DFT results

Calculations on a-In–Ge–P–Se (20 at.% In, 21 at.% Ge, 12 at.% P and 47 at.% Se) with r²SCAN+rVV10 (remark: a learned potential made the glass; this method failed its lab check; its conductivities tend to be low) yield an Allen-Feldman thermal conductivity at 300 K of 0.207 W m⁻¹ K⁻¹ and a thermal diffusivity coefficient at 300 K of 0.140 mm²/s.